Ta2V2CN3 (Pmm2) by MACE-MPA-0 (machine-learned potential) → shear modulus (Hill average) 145.1 GPa, Young's modulus (Hill average) 380.4 GPa, Poisson's ratio (Hill average) 0.311, longitudinal speed of sound in a polycrystal 7.045 km/s, transverse speed of sound in a polycrystal 3.690 km/s, elastic Debye temperature 568.7 K
Al3P2As (Cm) by MACE-MPA-0 (machine-learned potential) → elastic Debye temperature 459.2 K
Ba2N2H (C2/c) by PBEsol (remark: without LO-TO splitting) → top optical phonon 1333 cm-1
PdAuAgIn (I-4m2), -3.6% biaxial strain in the (100) plane by SevenNet-0 (machine-learned potential) → volume 17.7 Å³/atom
Pb5SSe3Te (I4mm) by GFN1-xTB (tight binding) → volume 27.3 Å³/atom
ordered MgSe0.125S0.125Te0.75 (Pm), +2% uniaxial strain along [010] by HISS → calculated band gap 3.67 eV
La2PTe (P4/mmm) by PBEsol (remark: without LO-TO splitting) → top optical phonon 201 cm-1
ScZn2Ge (P4/mmm) by r²SCAN → resistivity times mean free path, ρλ (in the basal plane) 12.40 10⁻¹⁶ Ω m², resistivity times mean free path, ρλ (along c) 14.37 10⁻¹⁶ Ω m²
MgHfGa6 (P4/mmm) by r²SCAN → density 7.575 g/cm³, mean distance to the nearest neighbour 2.865 Å, lattice constant a 5.833 Å, lattice constant c 4.002 Å, mean distance from the Hf site to its 12 nearest neighbours 2.899 Å
CsLi2TaS4 (I-42m) by HSE06 → energy of formation -1.30 eV/atom
HfTa3CN3 (P3m1) by r2SCAN-L (remark: doubtful: it includes the strain energy of another functional's geometry) → energy of formation -1.20 eV/atom
rutile-type IrO2, +2% uniaxial strain along [110], other dimensions held by HSE06 → density of states within about 0.2 eV of the Fermi level 0.393 states/eV per atom
PtS2Cl2 (C2/m) by PET-MAD-S 1.6+D3(BJ) (machine-learned potential) → bulk modulus 35 GPa
RbK2LaBr6 (R3) by r2SCAN+D3(BJ) (remark: doubtful) → hole mass (harmonic mean over directions) 8.181 m_e
ordered Rb2Se0.5Te0.5 (R-3m), -3.6% biaxial strain in the (11-20) plane by r²SCAN → lowest optical phonon at the zone centre (negative if imaginary) 31.94 cm⁻¹, mean electronic relative permittivity 3.195, long-wavelength refractive index (mean over directions) 1.788
Li2ZrF6 (P-31m) by SevenNet-l3i5 (machine-learned potential) → energy of formation -3.43 eV/atom
ScInN2 (R-3m) by PBEsol → lowest optical phonon at the zone centre (negative if imaginary) 133.3 cm⁻¹, mean electronic relative permittivity 9.115, long-wavelength refractive index (mean over directions) 3.019, birefringence (extraordinary less ordinary index) -0.080
Ni3AgN (Pm-3m), -1.5% biaxial strain in the (001) plane by PBEsol → volume 10.5 Å³/atom
WGe2 (P6_222) by PBEsol → density of states within about 0.2 eV of the Fermi level 0.297 states/eV per atom
CsSrCO3F (P-6m2), +1.5% biaxial strain in the (11-20) plane, other dimensions held by r²SCAN → lowest optical phonon at the zone centre (negative if imaginary) 84.83 cm⁻¹, mean electronic relative permittivity 2.409, long-wavelength refractive index (mean over directions) 1.552
RhIr7 (Fm-3m) by PBEsol+SOC → density of states within about 0.2 eV of the Fermi level 0.976 states/eV per atom
Cs3KRb2Au3I3 (Cm) by PBEsol → static permittivity 6.1
BaAgIn2 (R3m) by PET-OMAD-S (machine-learned potential) → bulk modulus 37 GPa
Sc2Co (I4/mcm), on the lattice of Nb2Co by r²SCAN (remark: without LO-TO splitting) → top optical phonon 296 cm-1
AlSb (P6_3/mmc), -2% biaxial strain in the (0001) plane by HSEsol → calculated band gap 0.00 eV; vs measured: unstrained AlSb (phase not stated): band gap 1.6 eV (indirect, approximate absorption edge, optical absorption)
MgLi5 (P-62m) by PBEsol (remark: without LO-TO splitting) → top optical phonon 321 cm-1
Hf4PtCo (P4/mmm) by r²SCAN → density 14.40 g/cm³, mean distance to the nearest neighbour 2.819 Å, lattice constant a 3.245 Å, lattice constant c 10.60 Å, mean distance from the Co site to its 8 nearest neighbours 2.783 Å
Y2SbTe (R3m) by HSE06 → energy of formation -1.46 eV/atom
ordered Sc0.25Ga0.5Al0.25N (P-42m), -1.6% biaxial strain in the (100) plane by PBEsol on HSE06 bands + spin-orbit coupling → electron mobility at 300 K (mean over directions) 905.8 cm²/(V s), electron mobility at 300 K (in the strained plane, on average) 875.3 cm²/(V s), electron mobility at 300 K (normal to the strained plane) 966.9 cm²/(V s)
Pt5Ag4 (I4/mmm) by EAM (force field) → highest zone-centre vibration of the computed cell 193.2 cm⁻¹
TaZrCN (P6_3mc) by LDA → energy of formation -1.42 eV/atom
ordered Ba0.25Sr0.25Ca0.5I2 (Immm) by MGGAC → mean electron mass 0.66 m_e